DFT results

Compound, System, Method, Result
the reaction acac* + H2O* → Hacac* + OH* on Ir(100), "Hacac: acetylacetone (enol), acac: acetylacetonate", rev-vdW-DF2, "O-H bond length in the transition state (breaking bond) 1.16 Å; dTS(O-H), forming bond 1.32 Å; magnitude of the TS imaginary frequency with the slab atoms held fixed 661 1/cm; Q_ads^TS (Bader, net) -0.97 e; zero-point energy correction to the forward activation energy -0.11 eV"
H2O2* → OOH* + H* on Rh(111) precovered with 9.9 CO/nm², periodic surface cell of 1.01 square nanometres, rev-vdW-DF2, "O-H bond length in the transition state (breaking bond) 1.54 Å; magnitude of the TS imaginary frequency with the slab atoms held fixed 696 1/cm; Q_ads^TS (Bader, net) -0.21 e; zero-point energy correction to the forward activation energy -0.20 eV"